First-principles data

SevenNet-0 (machine-learned potential) predicts that PbSnZnSe3 (Imm2) has a volume of 26 Å³ per atom.
DFT-PBEsol predicts that MgY2Se4 (C2) has a volume of 32 Å³ per atom.
DFT-PBEsol predicts that Pb2ZrSnO6 (Pmm2) (+2% biaxial strain in the (001) plane) has a volume of 14 Å³ per atom.
DFT-HSE06 gives silver hydrogen difluoride (AgHF2) (P6_3/mmc) ((0001)-plane biaxial strain: +2.4%) a volume of 15 Å³ per atom.
PET-OMat-S (machine-learned potential) gives RePd5Si (P4/mmm) a volume of 15 Å³ per atom.
PET-OMat-S (machine-learned potential) gives Co5Al6 (Immm) a volume of 12 Å³ per atom.
DFT-PBEsol predicts that Mg8Cu5AuGe2 (C2/m) (under an applied pressure of 8 GPa) has a volume of 15 Å³ per atom.
DFT-HSE06 gives Cs5AuCl4 (C2/m) a volume of 45 Å³ per atom.
PET-MAD-S 1.6 (machine-learned potential) gives ordered Sn0.5Ge0.5Se0.5Te0.5 (Pmmm) (under an applied pressure of 2 GPa) a volume of 26 Å³ per atom.
DFT-HSE06 gives Co3Pt4Cu (P4/mmm) a volume of 14 Å³ per atom.
MACE-MPA-0 (machine-learned potential) predicts that AuSi2 (Pbca) has a volume of 18 Å³ per atom.
DFT-PBEsol gives Ag3ReF7 (Cm) a volume of 15 Å³ per atom.